Computed values

r²SCAN gives LaNi<sub>2</sub>Au intermetallic (Pmma, No. 51) an elastic tensor component C<sub>11</sub> of 167 GPa, an elastic tensor component C<sub>12</sub> of 86.4 GPa, an elastic tensor component C<sub>13</sub> of 64.8 GPa, an elastic tensor component C<sub>22</sub> of 195 GPa, an elastic tensor component C<sub>23</sub> of 73.1 GPa and an elastic tensor component C<sub>33</sub> of 133 GPa.

r²SCAN predicts that La<sub>2</sub>RuGa<sub>2</sub> intermetallic (C2/m, No. 12) has an elastic tensor component C<sub>11</sub> of 97.3 GPa, an elastic tensor component C<sub>12</sub> of 54.6 GPa, an elastic tensor component C<sub>13</sub> of 40.6 GPa, an elastic tensor component C<sub>22</sub> of 113 GPa, an elastic tensor component C<sub>23</sub> of 43.3 GPa and an elastic tensor component C<sub>33</sub> of 119 GPa.

r²SCAN gives the lithium niobium oxide Li<sub>6</sub>Nb<sub>2</sub>O<sub>7</sub> (P-1, No. 2) an elastic tensor component C<sub>45</sub> of -9.3 GPa, an elastic tensor component C<sub>46</sub> of -5.0 GPa and an elastic tensor component C<sub>56</sub> of 1.1 GPa.

r²SCAN gives YAM (Y<sub>4</sub>Al<sub>2</sub>O<sub>9</sub>) an elastic tensor component C<sub>44</sub> of 69.4 GPa, an elastic tensor component C<sub>55</sub> of 71.5 GPa, an elastic tensor component C<sub>66</sub> of 72.9 GPa, an elastic tensor component C<sub>15</sub> of 8.8 GPa, an elastic tensor component C<sub>25</sub> of -3.0 GPa and an elastic tensor component C<sub>35</sub> of 2.9 GPa.

r²SCAN predicts that Ni3Rh2Ir2 (C2/m) has an elastic tensor component C<sub>11</sub> of 448 GPa, an elastic tensor component C<sub>12</sub> of 201 GPa, an elastic tensor component C<sub>13</sub> of 160 GPa, an elastic tensor component C<sub>22</sub> of 372 GPa, an elastic tensor component C<sub>23</sub> of 213 GPa and an elastic tensor component C<sub>33</sub> of 426 GPa.

r²SCAN gives Mg<sub>2</sub>NiRh<sub>2</sub>PdZn<sub>2</sub> (P-4m2, No. 115) an elastic tensor component C<sub>11</sub> of 249 GPa, an elastic tensor component C<sub>12</sub> of 70.5 GPa, an elastic tensor component C<sub>13</sub> of 119 GPa, an elastic tensor component C<sub>33</sub> of 201 GPa, an elastic tensor component C<sub>44</sub> of 91.7 GPa and an elastic tensor component C<sub>66</sub> of 43.2 GPa.

r2SCAN+rVV10 predicts that C34H18O20Sr5 (P-1) has an elastic tensor component C<sub>45</sub> of 2.7 GPa, an elastic tensor component C<sub>46</sub> of -0.4 GPa and an elastic tensor component C<sub>56</sub> of 1.3 GPa.

r²SCAN gives the copper zinc fluoride CuZnF<sub>5</sub> (C2/c, No. 15) an elastic tensor component C<sub>46</sub> of 6.5 GPa.

r2SCAN+rVV10 gives the cadmium zinc selenide CdZnSe<sub>2</sub> (P3m1, No. 156) an elastic tensor component C<sub>11</sub> of 82.8 GPa, an elastic tensor component C<sub>12</sub> of 46.5 GPa, an elastic tensor component C<sub>13</sub> of 40.4 GPa, an elastic tensor component C<sub>33</sub> of 110 GPa, an elastic tensor component C<sub>44</sub> of 16.2 GPa and an elastic tensor component C<sub>14</sub> of 0.3 GPa.

r²SCAN predicts that La<sub>2</sub>Mg<sub>3</sub>Zn intermetallic (R-3m, No. 166) has an elastic tensor component C<sub>11</sub> of 74.1 GPa, an elastic tensor component C<sub>12</sub> of 22.2 GPa, an elastic tensor component C<sub>13</sub> of 25.8 GPa, an elastic tensor component C<sub>33</sub> of 73.7 GPa, an elastic tensor component C<sub>44</sub> of 22.1 GPa and an elastic tensor component C<sub>14</sub> of 3.3 GPa.

r²SCAN gives LaY<sub>2</sub>Ru intermetallic (Cmcm, No. 63) an elastic tensor component C<sub>44</sub> of 10.4 GPa, an elastic tensor component C<sub>55</sub> of 20.9 GPa and an elastic tensor component C<sub>66</sub> of 22.6 GPa.

r2SCAN+rVV10 gives the bismuth scandium sulfide BiScS<sub>2</sub> (C2/c, No. 15) an elastic tensor component C<sub>46</sub> of -3.9 GPa.

r²SCAN gives CaNi<sub>2</sub>In<sub>2</sub> intermetallic (C2/m, No. 12) an elastic tensor component C<sub>11</sub> of 92.3 GPa, an elastic tensor component C<sub>12</sub> of 56.5 GPa, an elastic tensor component C<sub>13</sub> of 56.0 GPa, an elastic tensor component C<sub>22</sub> of 93.3 GPa, an elastic tensor component C<sub>23</sub> of 52.6 GPa and an elastic tensor component C<sub>33</sub> of 133 GPa.

r2SCAN+rVV10 gives C<sub>4</sub>H<sub>14</sub>Br<sub>4</sub>N<sub>2</sub>Pb (P-1, No. 2) an elastic tensor component C<sub>24</sub> of -0.5 GPa, an elastic tensor component C<sub>25</sub> of -0.1 GPa, an elastic tensor component C<sub>26</sub> of -0.5 GPa, an elastic tensor component C<sub>34</sub> of -2.9 GPa, an elastic tensor component C<sub>35</sub> of 0.0 GPa and an elastic tensor component C<sub>36</sub> of 1.3 GPa.

r2SCAN+rVV10 gives the strontium rhodium nitride Sr<sub>2</sub>RhN (P4/mmm, No. 123) an elastic tensor component C<sub>11</sub> of 101 GPa, an elastic tensor component C<sub>12</sub> of 22.8 GPa, an elastic tensor component C<sub>13</sub> of 19.9 GPa, an elastic tensor component C<sub>33</sub> of 291 GPa, an elastic tensor component C<sub>44</sub> of 9.0 GPa and an elastic tensor component C<sub>66</sub> of 29.5 GPa.

r²SCAN predicts that Nb4Al3 (P6/mmm) has an elastic tensor component C<sub>11</sub> of 282 GPa, an elastic tensor component C<sub>12</sub> of 108 GPa, an elastic tensor component C<sub>13</sub> of 89.8 GPa, an elastic tensor component C<sub>33</sub> of 352 GPa and an elastic tensor component C<sub>44</sub> of 88.2 GPa.